Computed values

compound, system, functional, remark, result
clean Ta(110), "Cl atom (bonded to 3 Ta of the surface; one of 2 alike) of the adsorbed product of the step WCl4* → WCl3* + Cl* (earlier: WCl5 dissociates at its bond to Cl), coverage 0.81 per nm²", PBEsol ΔSCF on r2SCAN+rVV10 geometries, "its lab check passed, but had no case like this; the product may have lower forms", "binding energy of the Cl 2p3/2 photoemission line (zero at the Fermi level, calibrated using one measured line) 199.74 eV"
clean Rh(111), "Cl atom (bonded to Mo, and to Rh of the surface; one of 2 alike) of intact adsorbed MoCl5, coverage 1.01 per nm²", r2SCAN ΔSCF on r2SCAN+rVV10 geometries, "its lab check passed, but had no case like this; includes a rearrangement of the slab", "binding energy of the Cl 2p3/2 photoemission line (zero at the Fermi level, calibrated using one measured line) 198.40 eV"
Mo(110)-(2×1) with 0.5 ML of O in threefold hollow sites, "Cl atom (bonded to Hf, and to 2 Mo of the surface) of intact adsorbed HfCp2Cl2, coverage 0.89 per nm²", PBEsol ΔSCF on r2SCAN+rVV10 geometries, "its lab check passed, but had no case like this", "binding energy of the Cl 2p3/2 photoemission line (zero at the Fermi level, calibrated using one measured line) 199.01 eV"
"ZnO(10-10) (wurtzite, clean surface)", "Cl atom (bonded to 2 Zn of the surface) of reacted SiMe3Cl (split into C3H9Si (on O) and Cl (on Zn)), coverage 0.75 per nm²", r2SCAN ΔSCF on r2SCAN+rVV10 geometries, "its lab check passed, but had no case like this; other products may be lower", "EB(Cl 2p3/2) (adsorbate-free surface E_vac = 0, calibrated to one experimental line) 203.73 eV"